Calculated properties

crystal, symmetry, case, functional, remark, result
the reaction SiH3CH3* → CH3* + SiH3* on Ru/Si-terminated CsCl-type RuSi(110) precovered with 8.2 CH3 per nm², -, 0.97 nm² cell, harmonic transition-state theory on rev-vdW-DF2, "this method missed its lab check on clean surfaces' barriers; the surface itself rearranges; the layer rearranges into a higher form than its reference, and a lower one may exist; the saddle has no imaginary mode on a rigid slab; the saddle is mainly another motion than the bond's breaking", "lg(k_fwd/s⁻¹) at 200 °C -11.2; lg(k_fwd/s⁻¹) at 300 °C -7.1; lg(k_fwd/s⁻¹) at 400 °C -4.3; log10 of the reverse rate constant in s⁻¹ at 300 °C, per site at unit coverages 4.3"
a-InGaZnO4, -, "In atom (with a share of the trapped electrons; neighbours O at 2.10, 2.17, 2.21 and 2.33 Å; H at 1.93 Å; nearest metal In at 2.98 Å; 1.68 Å from the defect) at an O vacancy holding one H (charge -1; as H on metal; the missing O was bonded to 3 In; nearest metals In at 1.7 Å, In at 1.8 Å, In at 2.2 Å, Zn at 3.1 Å and In at 3.2 Å)", HSE06 ΔSCF on r²SCAN geometries, "not checked against measurements; a learned potential made the glass; it may ionize in a larger cell; metals trap two of the electrons, and in HSE06 such forms are almost never as stable as charge +1; without the cell's charged background, about 0.2 eV higher per unit of positive charge", In 3d binding energy relative to the average for indium in the defect-free film -0.76 eV
F on O's site in amorphous In-Ga-Zn oxide (In:Ga:Zn = 3:1:2), -, "mean over 3 sites with 3 In around the defect's anion, Fermi level at the conduction band minimum, against ½F2 and ½O2", hybrid DFT (HSE06), a learned potential made the glass; not checked against measurements; some sites trap no further electrons, charged-state formation energy (q = +1) -0.83 eV
anatase polymorph of TiO2 with 1 Dy and 1 Ta incorporated substitutionally at Ti sites for every 16 formula units, -, "lowest-energy configuration found, zero stress, space group P1, axes of the ideal anatase cell with a ≤ b", PBEsol on r²SCAN+rVV10 geometries, not checked against measurements, average a-axis dynamical effective charge of titanium 6.29 e; average Born effective charge of Ti along the b axis 6.36 e; mean Born effective charge Z*_cc of Ti 5.50 e; average a-axis dynamical effective charge of dysprosium 4.37 e; average Born effective charge of Dy along the b axis 4.36 e; mean Born effective charge Z*_cc of Dy 4.23 e
HfO4Zr, "Pc, monoclinic", "F_O–Al_Zr, polar orthorhombic phase, Hf and Zr in alternate (001) planes, charge +1, spin 1/2, on the O site with 2 Hf and 1 Zr at a mean 2.11 Å, about C1 symmetry, nucleus: O with 1 Al at 1.97 Å, 1 Zr at 2.08 Å, 1 Hf at 2.23 Å and 1 O at 2.27 Å, 2.27 Å from the atom with the most spin", hybrid DFT (HSE06), "a lower, rearranged state exists", PAW-sphere p spin population of the atom 0.218 electrons
one Nb atom on a free-standing octahedral (1T) ZrS2 monolayer missing one S atom from the upper face and a nearest S atom from the lower face, -, -, RPBE on r²SCAN+rVV10 geometries, not checked against measurements; the empty opening is metastable, trans-sheet penetration energy barrier measured from the as-landed position 1.79 eV
clean Ta(110) surface, -, "Cl atom (bonded to 3 Ta of the surface; one of 3 alike) of reacted SiCl4 (split into ClSi (on Ta) and 3 × Cl (on Ta)), θ = 0.81 nm⁻²", r²SCAN ΔSCF on r²SCAN+rVV10 geometries, not checked against measurements; other products may be lower, "BE(Cl 2p3/2) + Φ(adsorbate-free surface) − BE(Cl 2p3/2, Cl bonded to Si in SiCl4 gas) -2.19 eV; Cl 2p3/2 BE shift, initial-state part (adsorbate-free surface WF added, reference: Cl bonded to Si in gas-phase SiCl4) 0.96 eV; electronic relaxation part of the work-function-corrected chlorine 2p3/2 XPS shift vs. Cl attached to Si in SiCl4 vapour (Φ of the adsorbate-free surface added) -3.15 eV"
clean NiSi(010) surface (indexed in Pnma with b as the shortest axis), -, "N atom (bonded to 2 C and Si, and to Si of the surface) of intact adsorbed SiH2(NEt2)2, θ = 0.44 nm⁻²", r²SCAN+rVV10, "the thin slab distorts; the surface is metastable, as it has a lower form", shortest N–C bond length 1.49 Å; d_max(N–C) 1.50 Å; N–Si bond length 1.91 Å; N(adsorbate)-Si(surface) bond distance 1.95 Å; height z (z = 0 at the top heavy atom of the adsorbate-free surface) 2.0 Å